First-principles data

Ag3ScO3 (R-3c); r2SCAN; theoretical band gap: 0.8 eV
CN4Zr2(2 0 -1) surface (P2_1/c, No. 14); r2SCAN; surface energy: 1.1 J/m2
sodium silver palladium telluride Na7AgPd4Te8 (Cm, No. 8); r²SCAN+rVV10; volume: 26 Å³/atom
lanthanum iron silicide La3Fe2Si4 (Amm2, No. 38); r2SCAN (remark: the magnetic order is undecided); largest atomic moment: 2.39 μB; magnetisation: 0.00 T; size of the spin polarisation at Fermi level: 0.00 %; lead of parallel spins over the best other order: -58.8 meV per magnetic atom